## methylated a-SiO₂ (SiOCH model) with 2.8 Si-CH₃ and 1.4 OH per nm², reaction [C8H18O3P]* + Ru(tmm)(CO)3 → [C8H18O3P]Ru(tmm)(CO)2* + CO (Ru(tmm)(CO)3 = tricarbonyl(trimethylenemethane)ruthenium) at a full inhibitor layer of octylphosphonic acid (bound by OctPO3H2 + OH* → PC8H18O3* + H2O; 0.7 per nm²), 1.45 nm² surface unit cell, gas-phase pressure of 10 Pa
transition-state theory on rev-vdW-DF2//r2SCAN+rVV10 results
remark: not checked against measurements; an unconfirmed saddle; one patch of a glass that a learned potential made; the separated products may be too high; the slab may have a lower form; with estimated vibrations
log10(r_net / s⁻¹) per site at 150 °C, competing reactions neglected: -17.7
log10(r_net / s⁻¹) per site at 250 °C, competing reactions neglected: -14.4
log10(r_net / s⁻¹) per site at 350 °C, competing reactions neglected: -12.2